Computed values

Task: estimate the hybrid DFT (HSE06) result for the V_O + 2F defect close to the orthorhombic Hf0.5Zr0.5O2(100)/amorphous Al2O3 interface (a-Al2O3 side of interface 1, d = 0.0 Å) (remark: one site in one model; a lower structure may be missing; not checked against measurements).
Answer: binding energy (positive if bound) relative to 2 free F atoms (Fermi level at mid-gap of orthorhombic Hf0.5Zr0.5O2) 8.39 eV